cubic Y2O3 in Ia-3, no. 206, C on the O site
functional: r²SCAN with HSE06 band edges
remark: a charge may not be stable; the host's gap may be too narrow
(+3/+2) defect level above the top of the valence band: 2.42 eV
(+3/+2) defect level below the bottom of the conduction band: 3.23 eV

CHNH2(a) → CNH2(a) + H(a) on the Ni(111) facet
functional: RPBE//rev-vdW-DF2
remark: not checked against measurements
reaction energy at infinite separation of the adsorbed species: -0.71 eV

first intermediate in the aqueous cleavage of the Si-O bond of SiF3-OSiH3 (a cluster model of SiO2) by water (helped by H2SO4), 3 further explicit waters, etchant at 1 mol/L, its parts already together, associative path; at this point: adduct
functional: B3LYP-D4/C-PCM
Si–O(leaving group) distance: 1.650 angstrom

ionizing electron–PH2(SH) collision in the gas phase that yields the PH2 cation, a neutral SH fragment and 2 free electrons
functional: PBE0-D3(BJ)//ωB97X-D3(BJ)
remark: not checked against measurements
thermochemical threshold at 0 K: 12.79 eV

low quartz (SiO2), complex formed by a H interstitial defect and Sn on the Si site, charge 0, spin 1/2, about C1 symmetry, nucleus: O with 1 Si at 1.61 Å and 1 Sn at 1.95 Å, 1.95 Å from the atom with the most spin
functional: r²SCAN on HSE06 geometries
remark: in a test radical the isotropic part was over 25% off the all-electron value
isotropic ¹⁷O HFCC: -64.4 MHz
electron–nuclear dipolar coupling constant T for ¹⁷O (A∥ = A_iso + 2T): -20.8 MHz

gas-phase dissociation AsH2(vinyl) → AsH(vinyl) + H
functional: ωB97M-V//ωB97X-D3(BJ)
remark: not checked against measurements
bond dissociation energy (BDE) at 0 K: 2.94 eV

reaction PbBr2(cr) = PbBr2(g), chain structure, space group Pnma, 4 formula units per primitive cell
functional: PBE0-D4//rev-vdW-DF2
remark: the same calculation in rev-vdW-DF2 missed its lab check on differences between like compounds
static sublimation energy without vibrational contributions: 191.4 kJ/mol
heat of sublimation at 298 K: 186.6 kJ/mol
D4 dispersion contribution to the static sublimation energy: 78.9 kJ/mol

CCl2Br⁺ → CCl2⁺ + Br (gas phase)
functional: ωB97M-V//ωB97X-D3(BJ)
remark: not checked against measurements
E_diss at 0 K: 3.37 eV

amorphous TiO2 with 4.1×10¹⁴ OH/cm², reaction SiMe3(NMe2) → SiMe3* + NMe2* (SiMe3(NMe2) = (dimethylamino)trimethylsilane), cell footprint 1.46 nm², gas pressure set to 10 Pa
functional: transition-state theory on rev-vdW-DF2//r²SCAN+rVV10
remark: this method missed its lab check on sticking probabilities; one patch of a glass that a learned potential made; with estimated vibrations
log10 of the forward rate constant from the adsorbed state (s⁻¹) at 250 °C: 3.7

free pair of neutral sodium and tellurium atoms, lowest-lying state found, measured from the free-atom dissociation limit
functional: scalar-relativistic MP2
remark: not checked against measurements
interatomic potential at 1.3 Å: 27.94 eV
interatomic potential at 1.4 Å: 19.22 eV
interatomic potential at 1.5 Å: 13.32 eV
interatomic potential at 1.6 Å: 9.163 eV
interatomic potential at 1.8 Å: 3.907 eV
interatomic potential at 2 Å: 1.056 eV

regular Sn-Al bond with added H near the interface of amorphous Al2O3 on SnO(001), z = 0.7 Å into SnO, with z = 0 at interface 1
functional: HISS
remark: one site in one model; shallow levels aren't counted; the passivant doesn't stay bonded at the defect; the defect moves or rebonds away from this site
q (E_VBM ≤ EF ≤ E_CBM, SnO): 1 e

slab of GaN with Si3N4-covered polar faces, N atom (bonded to 2 Si at 1.77 to 1.80 Å and 1 Ga at 1.99 Å; 2.7 Å from the defect's centre; 1.3 Å into the amorphous Si3N4 from the interface at the Ga face (0001) of GaN) at an N vacancy (charge +1; 1.5 Å into the amorphous Si3N4 from the interface at the Ga face (0001) of GaN) in a stack
functional: r²SCAN ΔSCF on HSE06 geometries
remark: atoms' shifts narrowly missed their lab check; one small model of the interface; a bond of the stack has broken
ΔBE (N 1s, same atom, with defect minus without): -1.37 eV

polycrystalline CsCl-type RuAl interconnect line with a 1 nm nonconducting liner, trench depth = 2 × width, 295 K, diffuse wall scattering, grains as long as the line is wide
functional: r²SCAN + a Boltzmann-Landauer line model
remark: not checked against measurements; some of the line model's inputs missed their lab checks; the grain boundaries' resistance may not be converged; a grain boundary is taken without spin, though a magnetic state lies lower; another form of a grain boundary would change it
resistance per length, 8 nm wide trench: 4230 Ω/μm
resistance per length, 10 nm wide trench: 1990 Ω/μm
resistance per length, 15 nm wide trench: 562 Ω/μm
resistance per length, 20 nm wide trench: 244 Ω/μm
resistance per length, 50 nm wide trench: 22.2 Ω/μm
resistance per length, 12 nm wide trench: 1110 Ω/μm

low-density amorphous InGaZnO4 (5.24 g/cm³), In atom (neighbours O at 2.14, 2.15, 2.18, 2.33 and 2.54 Å; nearest metal Zn at 2.99 Å; 2.01 Å from the defect) with the most spin in its sphere at an O vacancy (charge +1; the missing O was bonded to 2 In and 1 Zn; nearest metals In at 2.0 Å, In at 2.0 Å, Zn at 2.2 Å, Zn at 3.1 Å and Ga at 3.1 Å)
functional: HSE06 on r²SCAN geometries
remark: not checked against measurements; a learned potential made the glass; this method's Ga and In couplings were 30 to 70% too small in two measured radicals; the isotropic part lacks core polarization; this form is never the stable one in HSE06
isotropic hyperfine interaction with the indium-115 nucleus: 3400 MHz
principal ¹¹⁵In hyperfine coupling constant of least magnitude: 3333 MHz
intermediate-magnitude principal value of the ¹¹⁵In hyperfine tensor: 3335 MHz
¹¹⁵In A-tensor principal value (largest by absolute value): 3531 MHz

reaction Ti(CH3CH(CH3)O)2* → Ti(CH3CH(CH3)O)(CH3C(CH3)O)* + H* on Al-terminated γ-TiAl(110)
functional: optB88-vdW//rev-vdW-DF2
remark: the same calculation in rev-vdW-DF2 missed its lab check; the barrier may be too low, as DFT didn't follow the whole path
energy barrier for the surface reaction from the adsorbed initial state: 0.94 eV

Ni2ZrSn in Fm-3m, r2SCAN structure
functional: r²SCAN with spin–orbit coupling
Fermi velocity averaged over the Fermi surface: 4.44 ×10⁵ m/s